Simulation summary

formula & space group & system & method & surface energy [J m-2] \\
\hline
AgC2N3 & P3121 & (11-20) surface & r²SCAN+rVV10 & 0.23 \\
ZnMn2Te4 & Fd-3m & (100) surface & r2SCAN meta-GGA & 0.33 \\